Calculated properties

1. GaNiHo (Pnma, #62): r2SCAN reflectivity at 450 nm 47 %, reflectivity at 550 nm 54 %, reflectivity at 633 nm 57 %, reflectivity at 650 nm 57 %
2. Mg₅CaSr₂ (I4/mmm, #139): r2SCAN enthalpy of formation 0.0 eV per atom